DFT results

With DFT (PBE), we obtain for the (110) surface of Ag (space group Fm-3m) (11.7 Å film) a DOS near E_F (about ±0.2 eV) of 0.335 states/eV per atom.

With DFT (PBE), we obtain for the (001) surface of W2Mo (space group I4/mmm) (9.5 Å film) a DOS near E_F (about ±0.2 eV) of 1.010 states/eV per atom.

With DFT (PBEsol), we obtain for NiFeSi2 (space group Pmn2_1, no. 31) (remark: doubtful) a DOS near E_F (about ±0.2 eV) of 0.156 states/eV per atom.

Calculations on a thin (0001)-oriented layer of ordered Hf0.25Ti0.75 (ca. 9 Å thick, outermost hafnium exchanged for aluminum) with DFT (PBEsol) yield a DOS near E_F (about ±0.2 eV) of 1.424 states/eV per atom, a spin polarization ratio near the Fermi energy of -4.25 % and a largest atomic spin magnetic moment of 0.344 μ_B.

Calculations on a (100) film of SnSb (about 9 Å thick, with Al for the outermost Sn) with DFT (PBE) yield a DOS near E_F (about ±0.2 eV) of 0.559 states/eV per atom.

With WC, we obtain for CoRh (space group P6_3/mmc, no. 194) a DOS near E_F (about ±0.2 eV) of 1.457 states/eV per atom, an average electron speed at the Fermi level of 3.004 10⁵ m/s, a spin polarization ratio near the Fermi energy of -12.96 % and a largest atomic spin magnetic moment of 1.780 μ_B.

Calculations on PtCoFe2(001) surface (space group Cmcm, no. 63) (6.1 Å thin film) with DFT (r2SCAN) yield a DOS near E_F (about ±0.2 eV) of 0.439 states/eV per atom, a spin polarization ratio near the Fermi energy of -48.45 % and a largest atomic spin magnetic moment of 3.294 μ_B.

With DFT (PBEsol), we obtain for the (100) surface of rutile-type PdF2 (space group P42/mnm) (9.6 Å film) a DOS near E_F (about ±0.2 eV) of 0.767 states/eV per atom.

Calculations on β-diplatinum silicide(10-10) surface (16.9 Å thin film) with r²SCAN+rVV10 yield a DOS near E_F (about ±0.2 eV) of 0.215 states/eV per atom.

With DFT-LDA, we obtain for a sheet of ZrTiAs2Br2 (space group P2/m) (1 layer) (remark: doubtful: the k-mesh, or the interpolation on it, may be too coarse) a DOS near E_F (about ±0.2 eV) of 0.323 states/eV per atom.

Calculations on SnC (space group Fm-3m) with DFT (PBEsol) yield a DOS near E_F (about ±0.2 eV) of 0.413 states/eV per atom and an average electron speed at the Fermi level of 6.672 10⁵ m/s.

Calculations on Si2CGe(11-20) surface (space group R3m, no. 160) (6.7 Å thin film) with revPBE (remark: doubtful) yield a DOS near E_F (about ±0.2 eV) of 0.319 states/eV per atom.